Computed values

Crystal; Symmetry; Method; Nearest-neighbour spacing d(Fe–Fe) [angstrom]; Shortest Sc–Fe bond length [angstrom]
intermetallic Sc2Fe; #12; r²SCAN; 2.30; 2.69